Simulation summary

trigonal SrAlSnH [P3m1] / PET-OMat-S+D3(BJ) (machine-learned potential) / bulk elastic modulus 44 GPa
Heusler TiNi2Ga [Fm-3m] / GGA-PBEsol / bulk elastic modulus 186 GPa
cubic ordered Si0.25Ge0.75C [P-43m] / GGA-PBEsol / bulk elastic modulus 195 GPa
cubic Ba3MgO [Pm-3m] / GGA-PBEsol / bulk elastic modulus 30 GPa
monoclinic Sn2Ge4Si3C3 [Cm] / PET-OMat-S (machine-learned potential) / bulk elastic modulus 84 GPa
monoclinic Ba2SrCaSe4 [P2/m] / SevenNet-l3i5 (machine-learned potential) / bulk elastic modulus 38 GPa
rhombohedral CdIrF6 [R-3] / GGA-PBEsol / bulk elastic modulus 24 GPa
CaScTaPt2 [I-4m2] / GGA-PBEsol / bulk elastic modulus 124 GPa
orthorhombic Ir3Mg [Cmmm] / GGA-PBEsol / bulk elastic modulus 272 GPa
trigonal Sn3S4Se2 [P3m1] / MACE-MPA-0+D3(BJ) (machine-learned potential) / bulk elastic modulus 35 GPa
Hf3TiCN3 [Pm-3m] / r²SCAN / bulk elastic modulus 279 GPa
tetragonal Mg4ZrAg [P4/mmm] / HSE / bulk elastic modulus 55 GPa
monoclinic Zr2PtSe3STe2 [Cm] / PET-OMat-S+D3(BJ) (machine-learned potential) / bulk elastic modulus 35 GPa
rhombohedral LiZnH3 [R-3c] / vdW-DF2 / bulk elastic modulus 23 GPa
orthorhombic NbMo5 [Cmmm] / PET-OMAD-S (machine-learned potential) / bulk elastic modulus 242 GPa
Ca4Zn [I4/m] / GGA-PBEsol / bulk elastic modulus 22 GPa
Mg2CdZn2O5 [R-3m] / GGA-PBEsol / bulk elastic modulus 166 GPa
hexagonal MgCuZn2 [P63/mmc] / PET-MAD-S 1.6 (machine-learned potential) / bulk elastic modulus 77 GPa
monoclinic Cs2NaGaI4 [P2/m] / GGA-PBEsol / bulk elastic modulus 14 GPa
tetragonal HfMnGa [I4mm] / r²SCAN / bulk elastic modulus 159 GPa
trigonal Hg2Zn4S3Se3 [P3m1] / PET-OMAD-S (machine-learned potential) / bulk elastic modulus 63 GPa
cubic TiTaVRh [F-43m] / GGA-PBEsol / bulk elastic modulus 210 GPa
tetragonal ScTa2Ru3 [P4/mmm] / PET-OMAD-S (machine-learned potential) / bulk elastic modulus 204 GPa
Ti2TaAl5 [I4/mmm] / GGA-PBEsol / bulk elastic modulus 128 GPa